Calculated properties

Task: estimate the B3LYP-D4/C-PCM result for the Hf-O bond-breaking step in the wet etch of Hf(OH)3-OSi(OH)3 (cluster model of Hf silicate) by aqueous HF with H3O⁺ (extra explicit H2O: 3, etchant: 1 mol/L, preassociated, pathway: metal binds incoming ligand first) (remark: this method missed its lab check; the metal has fewer neighbors than in many solids, so may react far more easily than its film; the metal may hold too few waters; ωB97M-V's barriers on metals are below measured ones; forms with a further bridge, which can be much lower, were left out).
Answer: Gibbs energy rise at 25 °C (between the two points that set ωB97M-V's barrier) 77.4 kJ/mol

Task: estimate the r2SCAN+rVV10 result for a shorted thin-film capacitor of wurtzite-structured Al0.67Sc0.33N(0001) with Ti-terminated TiN(111) as top and bottom electrodes (8 cation planes thick, ordered alloy with zigzag chains of the rarer cation, at +2% biaxial strain, rock-salt TiN strained to fit the film, abrupt single-domain model, at the interface that the polarization points away from) (remark: not checked against measurements).
Answer: distance from the film's outermost cations to the electrode's first plane 2.42 Å, buckling of the electrode's first plane 0.10 Å, Bader charge of the nearer half of the electrode 5.59 e/nm², mean Bader charge of the film's outermost N -2.18 e and greatest height of the film's N beyond its outermost cations 0.82 Å

Task: estimate the r2SCAN meta-GGA result for Zr-doped Σ5 (001) twist grain boundary in fcc Rh (1 solute atom per 0.72 nm²) (remark: not checked against measurements).
Answer: free-surface segregation energy from a substitutional site in bulk Rh (negative if bound) (solute at its most stable site on either fracture surface) -0.43 eV

Task: estimate the r2SCAN+rVV10 result for vacancy-compensated Ag-doped ZrO2 (monoclinic, P21/c) with 6.25% Ag on cation sites and 4.69% vacancies on O sites (unstressed, disorder represented by a single Zr30Ag2O61 quasirandom cell).
Answer: density 5.789 g/cm³ and effective polar phonon frequency 346 cm-1

Task: estimate the rev-vdW-DF2 result for Ru(dmpd)2 adsorbed on Ru(0001) precovered with 5.0 H per nm² (1.59 nm² cell, dmpd: 2,4-dimethylpentadienyl) (remark: this method missed its lab check on clean surfaces; the search may have missed a lower arrangement of the layer).
Answer: adsorption energy (negative if bound) -0.88 eV and change in adsorption energy from the clean surface (positive if weaker) 0.24 eV

Q: What does r2SCAN meta-GGA give for an O atom (bonded to 2 In, 1 Ga and 1 Zn; 3.17 Å from the defect) at an O vacancy (charge 0; the missing O was bonded to 1 In, 1 Ga and 2 Zn; nearest metals Ga at 1.7 Å, Zn at 1.9 Å, Zn at 2.0 Å, In at 2.9 Å and Ga at 3.2 Å) in amorphous In-Ga-Zn oxide (In:Ga:Zn = 4:2:3) (remark: not checked against measurements; a learned potential made the glass; with the core hole its sign may differ)?
A: The initial-state O 1s binding-energy shift (relative to its element's mean in the defect-free film) is 0.81 eV and the initial-state O 1s binding-energy shift (relative to the same atom without the defect) is 0.15 eV.

Task: estimate the HSE06 hybrid DFT result for oxygen vacancy with incorporated fluorine near the interface between amorphous HfO2 and the amorphous In2O3 beneath it (2.4 Å from interface 1 on the amorphous In2O3 side) (remark: one site in one model; shallow levels aren't counted).
Answer: stable charge across the gap of amorphous In2O3 1 e

Q: What does HSE06-D3(BJ)//r2SCAN+rVV10 give for the reaction Ti* + 4 F* + 2 HCl(g) → Ti vacancy + TiF2Cl2(g) + 2 HF(g) at a top Ti atom (originally bonded to 4 O and 2 F) on fluorinated anatase TiO2(101), with 10.3 F per nm² (1.16 nm² cell) (remark: r2SCAN+rVV10 missed its lab check on which materials etch)?
A: The overall reaction energy per atom removed is 3.98 eV.

Task: estimate the ωB97M-V//ωB97X-D3(BJ) result for the gas-phase dissociation AsCl2Br → AsClBr + Cl (remark: not checked against measurements).
Answer: bond dissociation energy at 0 K 3.12 eV

Q: What does transition-state theory on r2SCAN+rVV10 give for the etch step (*O)SiF3 + H2O(g) + H2O(g) → *OH + H2O(g) + SiF3(OH)(g) (H2O breaking the last Si-O back bond, with a second H2O as the proton's relay; once the site has reacted with 2 HF) on noncrystalline SiO2 surface with 4.1 OH per 100 Å² (Si site with initial Si-F bond lengths of 1.56, 1.57 and 1.57 Å and Si-O of 1.60 Å, cleavage of the 1.60 Å bond, 1.45 nm² surface cell) (remark: this method missed its lab check on barriers; one patch of a glass that a learned potential made; one site of one small amorphous model; the products lie above the transition state; the surface is metastable, as it has a lower form)?
A: The log10 of the rate constant of crossing the barrier in s⁻¹ (from the adsorbed state, 25 °C) is 2.8, the log10 of the rate constant of crossing the barrier in s⁻¹ (from the adsorbed state, 250 °C) is 7.7 and the log10 of the rate constant of crossing the barrier in s⁻¹ (from the adsorbed state, 600 °C) is 10.3.

Q: What does HSE06 hybrid DFT give for interstitial H in 4H-SiC (P63mc) (4H polytype, charge 0, spin 1/2, about C3v symmetry, nucleus: Si with 4 C at 1.88 to 1.89 Å, 2.48 Å from the atom with the most spin, mean of 3 alike) (remark: this charge is never the stable one; the isotropic part lacks core polarization)?
A: The isotropic ²⁹Si hyperfine coupling a is -15.6 MHz and the axial ²⁹Si hyperfine coupling b (A∥ = a + 2b) is -1.35 MHz.

Q: What does ωB97X-D3(BJ) give for gaseous SrBr (name: strontium monobromide)?
A: The zero-point energy is 0.015 eV and the harmonic wavenumber is 242 cm-1.

Task: estimate the r2SCAN meta-GGA result for the cobalt silicide CoSi2 (Fm-3m, No. 225) (CaF2 prototype, tensile axis ∥ [100], constant hydrostatic P = 4 GPa, other σ_ij relaxed, σ = ε = 0 under pressure alone) (remark: run without spin, though a magnetic state lies lower at the highest stress).
Answer: stiffness of the softest long-wavelength acoustic wave (at 12.5% tensile strain) 11.3 GPa

Q: What does r2SCAN+rVV10//rev-vdW-DF2 give for *C2H5 → *C2H4 + *H on Al3Ta(110) (Al-terminated) (remark: not checked against measurements)?
A: The reaction energy (each species adsorbed separately) is 0.89 eV.

Q: What does HSE06 hybrid DFT give for interstitial Cl in GeAsSe (Pnna) (remark: a lower state may be missing; this method missed its lab check)?
A: The transition level above valence band (+1/-1) is 1.43 eV and the transition level below conduction band (+1/-1) is 0.88 eV.

Q: What does LAK on r2SCAN geometries give for an O atom (bonded to 1 In, 1 Ga and 2 Zn; 3.35 Å from the defect) at an O vacancy (charge 0; the missing O was bonded to 3 In and 1 Zn; nearest metals In at 1.7 Å, In at 2.1 Å, Zn at 2.3 Å, In at 2.4 Å and Zn at 3.3 Å) in a-InGaZnO (In:Ga:Zn = 4:1:1) (remark: such values missed their lab check; a learned potential made the glass; it may ionize in a larger cell)?
A: The quadrupole coupling C_Q of ¹⁷O is 2.16 MHz.